Computed values

[r2SCAN+rVV10] monoclinic HPbSeCl in No. 12: minimum first-shell distance around Pb = 2.760 Å, longest Pb bond length in the first coordination shell = 2.905 Å